Simulation summary

With r²SCAN, we obtain for kotulskite (palladium monotelluride) (P6_3/mmc, hexagonal) a density of states within about 0.4 eV of the Fermi energy of 0.513 states/eV per atom.
Calculations on antiperovskite CInSc3 (Pm-3m, cubic) with SCAN yield a density of states within about 0.4 eV of the Fermi energy of 0.227 states/eV per atom.
In the lab, Al (Fm-3m) shows a shear modulus of 27 GPa (99.5% pure) and a Young's modulus of 70 GPa (bulk). With PBEsol, we obtain for hcp aluminium a density of states within about 0.4 eV of the Fermi energy of 0.424 states/eV per atom, a Voigt–Reuss–Hill shear modulus of 23.23 GPa, an E_VRH of 63.48 GPa, an elastic stiffness coefficient c11 of 121.5 GPa, an elastic stiffness coefficient c12 of 61.45 GPa and an elastic stiffness coefficient c13 of 55.78 GPa.
Calculations on HfZrTiRuN4 (Pm) (2 + 2 superlattice) with PBEsol yield a density of states within about 0.4 eV of the Fermi energy of 0.262 states/eV per atom.
Calculations on Al3FeLa (Pm-3m, cubic) with revTPSS yield a density of states within about 0.4 eV of the Fermi energy of 0.361 states/eV per atom.
Calculations on RhTi4Zn (P4/mmm, tetragonal) ((1+1) SL) with v2-sregTM yield a density of states within about 0.4 eV of the Fermi energy of 0.698 states/eV per atom.
With PBEsol, we obtain for CdNiPtTi (I-4m2, tetragonal) a density of states within about 0.4 eV of the Fermi energy of 0.762 states/eV per atom.
With PBEsol, we obtain for AsBiCs3K2Rb (P3m1, trigonal) ((2+2) SL) a density of states within about 0.4 eV of the Fermi energy of 0.725 states/eV per atom.
Calculations on OTiY3 (Pm-3m, cubic) with PBEsol yield a density of states within about 0.4 eV of the Fermi energy of 1.217 states/eV per atom and a near-E_F spin polarization of 2.39 %.
With HSE06, we obtain for Al3Nb2Pt3 (Pmmm, orthorhombic) ((1+1) SL) a density of states within about 0.4 eV of the Fermi energy of 0.532 states/eV per atom.
Calculations on Ru2Ta5V5 (Pmma, orthorhombic) ((2+2) SL) with PBEsol yield a density of states within about 0.4 eV of the Fermi energy of 0.851 states/eV per atom, a Voigt–Reuss–Hill shear modulus of 84.78 GPa, an E_VRH of 226.0 GPa, a Hill-averaged Poisson ratio of 0.333, a v_L (polycrystal) of 5.178 km/s and a transverse acoustic velocity v_T in polycrystalline form of 2.592 km/s.
Calculations on Pd4Ag2AlGa (Pmmm) (1 + 1 superlattice) with LDA yield a density of states within about 0.4 eV of the Fermi energy of 0.297 states/eV per atom.
With mTASK, we obtain for CGa2NZr6 (C2/m, monoclinic) ((1+1) SL) a density of states within about 0.4 eV of the Fermi energy of 0.500 states/eV per atom.
With optB88-vdW, we obtain for AuGaNiPt (P4/nmm, tetragonal) ((1+1) SL) a density of states within about 0.4 eV of the Fermi energy of 0.651 states/eV per atom.
With PBEsol, we obtain for La6LuO2Y (P4/mmm, tetragonal) ((1+1) SL) a density of states within about 0.4 eV of the Fermi energy of 0.946 states/eV per atom.
With r²SCAN, we obtain for Co2GeNb2Si (P2_1/m, monoclinic) ((2+2) SL) a density of states within about 0.4 eV of the Fermi energy of 0.505 states/eV per atom.
With PBEsol, we obtain for AlB4Mg (P6/mmm, hexagonal) ((1+1) SL) a density of states within about 0.4 eV of the Fermi energy of 0.117 states/eV per atom.
Calculations on FeMnZn2Zr4 (P4/mmm, tetragonal) ((1+1) SL) with LDA yield a density of states within about 0.4 eV of the Fermi energy of 0.813 states/eV per atom.
Calculations on FeGaMnMo (F-43m, cubic) with r²SCAN yield a density of states within about 0.4 eV of the Fermi energy of 0.353 states/eV per atom.
With v2-sregTM, we obtain for FeMoTi3V3 (R3, rhombohedral) ((1+1) SL) a density of states within about 0.4 eV of the Fermi energy of 1.176 states/eV per atom.
With AM05, we obtain for CoFe3NiPd (Pm, monoclinic) a density of states within about 0.4 eV of the Fermi energy of 0.951 states/eV per atom, a near-E_F spin polarization of -42.98 % and a maximum local spin moment of 2.677 μ_B.
Calculations on AuPdTa5V (Pm, monoclinic) ((2+2) SL) with PBEsol yield a density of states within about 0.4 eV of the Fermi energy of 1.054 states/eV per atom, a near-E_F spin polarization of 7.65 % and a maximum local spin moment of 0.812 μ_B.
Calculations on Co2IrPtZr8 (P422, tetragonal) ((1+1) SL) with PBEsol yield a density of states within about 0.4 eV of the Fermi energy of 1.250 states/eV per atom.
With AM05, we obtain for NbCo2 (Fd-3m) a density of states within about 0.4 eV of the Fermi energy of 1.503 states/eV per atom.